{"compound": "ZnMoO₄", "space_group": "P2/c", "system": "Ag_{Zn} center, 1 in 4", "method": "DFT (LDA)", "remark": "doubtful: it includes the strain energy of another functional's geometry", "substitutional energy [eV]": 3.61}
{"compound": "ScZn₂Ga₂", "space_group": "I4/mmm", "system": "Si_{Ga} center, 1 in 10", "method": "PET-OMAD-S (machine-learned potential)", "substitutional energy [eV]": 0.10}
{"compound": "PtS", "space_group": "P42/m", "system": "Lu substituting for Pt (site 1 of 3), 1 in 16", "method": "hybrid DFT (HSE06)", "remark": "doubtful: it includes the strain energy of another functional's geometry", "substitutional energy [eV]": -2.13}
{"compound": "Bi₄STe₅", "space_group": "P1", "system": "Se_{Te} center (site 5 of 5), 1 in 15", "method": "r²SCAN+D3(BJ)", "substitutional energy [eV]": -0.21}
{"compound": "Ca₃Ni₂Zn₂Sb₄", "space_group": "P3̄m1", "system": "Hg_{Zn} center, 1 in 6", "method": "DFT (LDA)", "remark": "doubtful: it includes the strain energy of another functional's geometry", "substitutional energy [eV]": 0.07}
{"compound": "Ti2Sn", "space_group": "P63/mmc", "system": "Hf substituting for Ti (14-fold site), 1 in 24", "method": "DFT (r2SCAN)", "substitutional energy [eV]": 0.03}
{"compound": "LiFePO4", "space_group": "Cmcm", "system": "Cu substituting for Fe, 1 in 4", "method": "hybrid DFT (HSE06)", "substitutional energy [eV]": 2.23}
{"compound": "Mg₃Si₂", "space_group": "P4/mbm", "system": "As_{Si} center, 1 in 16", "method": "DFT (r2SCAN)", "remark": "doubtful", "substitutional energy [eV]": -0.75}
{"compound": "BeZnSi₂P₄", "space_group": "I4̄", "system": "In_{Zn} center, 1 in 5", "method": "DFT (r2SCAN)", "substitutional energy [eV]": 1.58}
{"compound": "CoPt₄Ni₃Si₈", "space_group": "Pm", "system": "Zn_{Pt} center (site 1 of 4), 1 in 8", "method": "DFT-PBEsol", "substitutional energy [eV]": 2.31}
{"compound": "Ga₄BP₅", "space_group": "I4̄m2", "system": "Sb_{P} center (site 2 of 3), 1 in 25", "method": "DFT-PBEsol", "substitutional energy [eV]": 0.83}
{"compound": "V₂Ir₃Zn", "space_group": "P4/mmm", "system": "Au_{Zn} center, 1 in 4", "method": "hybrid DFT (HSE06)", "substitutional energy [eV]": 1.35}
{"compound": "L12 VPd₃", "system": "Sr_{V} center, 1 in 8", "method": "hybrid DFT (HSE06)", "remark": "doubtful: it includes the strain energy of another functional's geometry", "substitutional energy [eV]": -0.06}
{"compound": "La₁₃Zn₂", "space_group": "P1̄", "system": "Au_{Zn} center, 1 in 4", "method": "SevenNet-0 (machine-learned potential)", "substitutional energy [eV]": -1.00}
{"compound": "Ga₃AlAs₃Sb", "space_group": "R3m", "system": "Se_{As} center (site 2 of 3), 1 in 12", "method": "PET-OMAD-S (machine-learned potential)", "substitutional energy [eV]": -0.19}
{"compound": "stannite Cu₂ZnSiTe₄", "system": "Pb_{Si} center, 1 in 5", "method": "hybrid DFT (HSE06)", "remark": "doubtful: it includes the strain energy of another functional's geometry", "substitutional energy [eV]": 0.28}
{"compound": "CaC2-type YC₂", "system": "W_{Y} center, 1 in 16", "method": "DFT (r2SCAN)", "substitutional energy [eV]": 4.87}
{"compound": "Zr3GaN2", "space_group": "P63/mmc", "system": "Pb substituting for Ga, 1 in 6", "method": "r²SCAN+SOC", "remark": "doubtful: it includes the strain energy of another functional's geometry", "substitutional energy [eV]": 0.49}
{"compound": "Cu₂ZnSnSSe₃", "space_group": "P1", "system": "Br_{S} center, 1 in 4", "method": "r²SCAN+D3(BJ)-ATM", "remark": "doubtful", "substitutional energy [eV]": 0.79}
{"compound": "kesterite Cu2ZnSnSe4", "space_group": "I-4, #82", "system": "Re atom occupying a Sn lattice site, 1 in 5", "method": "r²SCAN+D3(BJ)-ATM", "substitutional energy [eV]": 2.40}
{"compound": "InGa2Sb3", "space_group": "P3m1", "system": "Sn substituting for Sb (site 3 of 6), 1 in 18", "method": "DFT-PBEsol", "substitutional energy [eV]": 0.47}
{"compound": "MoP₂", "space_group": "Cmc2₁", "system": "Ti_{Mo} center, 1 in 12", "method": "DFT-PBEsol", "substitutional energy [eV]": -0.46}
{"compound": "Hf2ZrTiN4", "space_group": "P3m1", "system": "S substituting for N (next to 6 Hf), 1 in 16", "method": "DFT (r2SCAN)", "remark": "doubtful", "substitutional energy [eV]": 2.78}
{"compound": "cubic Laves phase YbPt₂", "system": "Ir_{Pt} center, 1 in 16", "method": "DFT (r2SCAN)", "substitutional energy [eV]": 0.62}
{"compound": "Ta₂MoSi₂C₅", "space_group": "P3m1", "system": "Al_{Si} center (site 1 of 2), 1 in 8", "method": "r²SCAN-L", "remark": "doubtful: it includes the strain energy of another functional's geometry", "substitutional energy [eV]": -0.65}
{"compound": "K₂BaThS₄", "space_group": "P2/m", "system": "Sb_{S} center (next to 2 Ba, 3 K and 1 Th), 1 in 16", "method": "hybrid DFT (HSE06)", "remark": "doubtful: it includes the strain energy of another functional's geometry", "substitutional energy [eV]": 3.64}
{"compound": "LaZnSn", "space_group": "P63/mmc", "system": "Ba substituting for La (site 1 of 2), 1 in 12", "method": "MACE-MPA-0 (machine-learned potential)", "substitutional energy [eV]": 0.58}
{"compound": "Pt₆CuSb", "space_group": "Fm3̄m", "system": "Bi_{Sb} center, 1 in 4", "method": "PET-MAD-S 1.6 (machine-learned potential)", "substitutional energy [eV]": 0.74}
{"compound": "Sc₂Ti₂N₃", "space_group": "P1̄", "system": "S_{N} center (next to 3 Sc and 3 Ti), 1 in 15", "method": "DFT (LDA)", "remark": "doubtful: it includes the strain energy of another functional's geometry", "substitutional energy [eV]": 2.19}
{"compound": "Ti₄N₃", "space_group": "Cmmm", "system": "Mo_{Ti} center (5-fold site), 1 in 16", "method": "hybrid DFT (HSE06)", "substitutional energy [eV]": 2.64}
{"compound": "NiAs-type TiS", "system": "Co_{Ti} center, 1 in 18", "method": "PET-OMat-S (machine-learned potential)", "substitutional energy [eV]": 2.67}
{"compound": "CaGa₄O₇", "space_group": "C2/c", "system": "Ge_{O} center (site 1 of 4), 1 in 14", "method": "hybrid DFT (HSE06)", "substitutional energy [eV]": 6.95}